DFT results

Crystal, Symmetry, Case, Functional, Remark, Result
Ta₂Hf₂Se₂Te₅S, Cm, -, r2SCAN, "doubtful: the cells may differ in a second way, such as a distortion that only some of them made, so their differences needn't come from the stated change", density of states within about 0.4 eV of the Fermi level 0.323 states/eV per atom
VScMg₂O₆, R3, "neutral scandium vacancy (Vac_Sc), 40-atom cell", r2SCAN, -, mean outward shift of the defect site's first shell of neighbours 0.167 Å; largest shift of a host atom 0.271 Å